Calculated properties

hexagonal SnNb3S6 [P6_3/mcm] by DFT (r2SCAN) -> average on-site harmonic force constant for tin 41 N/m, average on-site harmonic force constant for niobium 292 N/m, average on-site harmonic force constant for sulfur 168 N/m
tetragonal iridium(IV) oxide [P4_2/mnm] by DFT (r2SCAN) -> average on-site harmonic force constant for iridium 668 N/m, average on-site harmonic force constant for oxygen 316 N/m
MnVP2O7 [C2] by r2SCAN+U -> average on-site harmonic force constant for manganese 123 N/m, average on-site harmonic force constant for vanadium 216 N/m, average on-site harmonic force constant for phosphorus 1005 N/m, average on-site harmonic force constant for oxygen 363 N/m
monoclinic thulium orthotantalate [P2/c] by DFT (r2SCAN) -> average on-site harmonic force constant for thulium 224 N/m, average on-site harmonic force constant for tantalum 596 N/m, average on-site harmonic force constant for oxygen 241 N/m